Calculated properties

## wurtzite-structure GaN with 8.33% of its cation sites occupied by Gd, stress-free, one quasi-random Ga44Gd4N48 cell
HSE06 on r2SCAN+rVV10 geometries results
remark: this method missed its lab check; 4f levels left out
theoretical band gap (counting any defect levels): 3.18 eV

## AlH(CH3)Br adsorbed on Al-terminated Al3Ta(110)
rev-vdW-DF2 results
remark: this method missed its lab check
adsorption energy (negative if bound): -2.06 eV
formation energy (against Al(s), HBr(g), CH4(g) and H2(g)): -2.08 eV